Calculated properties

Within DFT-HSE06, N1 Nb1 Ta1 (P3̄m1, trigonal) (remark: doubtful: it includes the strain energy of another functional's geometry) is found to have a formation energy from the elements of -0.9 eV/atom.
Within DFT (LDA), Au2 Ba1 Mg1 (R3̄m, rhombohedral) is found to have a N(E) within ~0.2 eV of E_F of 0.476 states/eV per atom and a Fermi-surface average of v_F of 6.263 10⁵ m/s.
Within DFT-PBEsol, N2 Ta1 V1 (P31m, trigonal) is found to have a bulk modulus B_0 of 309 GPa.
Within DFT (LDA), Ge1 Sc4 Se2 Te1 (P2/m, monoclinic) is found to have a N(E) within ~0.2 eV of E_F of 0.402 states/eV per atom.